Calculated properties

compound	case	theory	remark	result
2H-AlN	substitutional Ag impurity at the Al site, charge +1, spin 3/2, about C3v symmetry, nucleus: Al with 4 N at 1.87 to 1.90 Å, 3.13 Å from the atom with the most spin, mean of 3 alike	DFT-HSE06	the isotropic part lacks core polarization	isotropic hyperfine parameter a for ²⁷Al -4.81 MHz; ²⁷Al anisotropic hyperfine constant b (A∥ = a + 2b) 0.43 MHz
thermal ALD of NiSi on Ni/Si-terminated NiSi(010) (axes b < a < c) from Ni(dmap)2, then SiH3N(CH3)2	doses: 10 Pa for 2 s then 100 Pa for 10 s, with 5 s purges, dmap: 1-dimethylamino-2-propoxide	a mean-field microkinetic model on r2SCAN+rVV10//rev-vdW-DF2 (worse than guessing on published processes)	this model missed its lab check; growth from the precursor alone may be false; the precursor already loosens a ligand as it lands; the model has no sink for the precursor's carbon, so any that stays limits growth; saturation is unsure, as dense layers rebuild the surface; unlimited, CVD-like growth from an endless supply of gas, off the film's composition, with solid C favoured; the amount may depend on the film's assumed reach	net number of Ni atoms deposited per unit area per cycle at 200 °C 43 atoms/nm²; net number of Si atoms deposited per unit area per cycle at 200 °C 86 atoms/nm²; net number of Ni atoms deposited per unit area per cycle at 300 °C 68 atoms/nm²; net number of Si atoms deposited per unit area per cycle at 300 °C 140 atoms/nm²; net number of Ni atoms deposited per unit area per cycle at 400 °C 88 atoms/nm²; net number of Si atoms deposited per unit area per cycle at 400 °C 180 atoms/nm²
wurtzite ZnS with Ca on 8.33% of the cation sites	stress-free, one quasi-random Zn44Ca4S48 cell	HSE06 on r2SCAN+rVV10 geometries	this method missed its lab check	calculated energy band gap (counting any defect levels) 3.48 eV
amorphous In-Ga-O with In:Ga = 3:1	In atom (bonded to 5 O; 3.80 Å from the defect) at an O vacancy holding one H (charge +1; as H on metal; the missing O was bonded to 4 In; nearest metals In at 2.2 Å, In at 2.3 Å, In at 2.3 Å, In at 2.4 Å and In at 3.6 Å)	DFT-r2SCAN	not checked against measurements; a learned potential made the glass; without the cell's charged background, about 0.2 eV higher per unit of positive charge; with the core hole its sign may differ	initial-state In 1s core-level shift (CLS) from the mean In binding energy in the defect-free film 0.11 eV; In 1s binding energy shift in the initial-state approximation, relative to the same atom without the defect -0.15 eV